Formula; Space group; Case; Theory; Remark; Defect formation energy [eV]
PtScZn; Cmcm; neutral Zn interstitial, relative to the pure elements, supercell of 36 atoms; r2SCAN+D3(BJ)-ATM; -; 1.4
Ta2Se9; P-1; neutral Se vacancy (site 4 of 9), 44-atom cell, Ta-rich; r2SCAN+D3(BJ)-ATM; doubtful: the cell, or its vacuum, may be too small for this result; 0.0
ordered GaTe0.375Se0.125S0.5; P1; neutral Ga interstitial, relative to the pure elements, supercell of 32 atoms; vdW-DF; doubtful: it includes the strain energy of another functional's geometry; 1.6
MoO3; P1; neutral vacant Mo site (site 1 of 4), Mo-rich limit, 32-atom supercell; DFT (r2SCAN); doubtful; 11.3
Pt8Sb; I4/mmm; neutral vacant Pt site (next to 10 Pt and 2 Sb), Sb-rich limit, 27-atom supercell; r2SCAN+rVV10+SOC; doubtful: it includes the strain energy of another functional's geometry; 0.4
Ni3RuSi8; Fmmm; neutral vacant Ni site (site 2 of 2), relative to the pure elements, supercell of 24 atoms; hybrid DFT (HSE06); doubtful: it includes the strain energy of another functional's geometry; 2.5
ordered Hf2Ga0.5Al0.5N; P-6m2; neutral vacant Al site, relative to the pure elements, supercell of 32 atoms; DFT (r2SCAN); -; 3.2
Cd2SSe2Zn; P3m1; neutral antisite Cd on the Zn sublattice (next to 1 S and 3 Se), relative to the pure elements, supercell of 36 atoms; PET-OMat-S (machine-learned potential); -; 0.1
FeLaSi3; I4mm; neutral Fe interstitial, relative to the pure elements, supercell of 25 atoms; DFT (LDA); doubtful: it includes the strain energy of another functional's geometry; 0.0
InAl3P3As; R3m; neutral In-on-P antisite (next to 1 Al and 3 In), 32-atom cell, from the pure elements; MACE-MPA-0 (machine-learned potential); -; 2.6
CuMgSi; P31m; neutral antisite Cu on the Si sublattice (next to 6 Cu and 3 Mg), relative to the pure elements, supercell of 27 atoms; AM05; doubtful: it includes the strain energy of another functional's geometry; 0.2
InGa4AlN6; R3; neutral Al-on-Ga antisite (site 2 of 2), 24-atom cell, from the pure elements; DFT-PBEsol; -; -1.8
MgScZn3; P21/m; neutral vacant Zn site (3-fold site), relative to the pure elements, supercell of 40 atoms; PET-OMAD-S (machine-learned potential); -; 1.5
ZrInSb2; Amm2; neutral H interstitial, 24-atom cell, from the pure elements; BLYP; doubtful: it includes the strain energy of another functional's geometry; 0.8
Nb5B2As; Fmmm; neutral Nb vacancy (3-fold site), 32-atom cell, from the pure elements; r2SCAN+D3(BJ); -; 4.3
IrPtSi; F-43m; neutral Si interstitial, relative to the pure elements, supercell of 48 atoms; DFT-PBEsol; doubtful; -0.2